First-principles data

Compound; Space group; System; Theory; E_form [eV]
Hf4N3 (hafnium nitride); #160; neutral vacancy on the N sublattice, nitrogen-rich environment; r2SCAN meta-GGA; 3.5
Ag2InGaTe4 (silver indium gallium telluride); #82; neutral vacancy on the Ag sublattice, silver-rich environment; r2SCAN meta-GGA; 0.5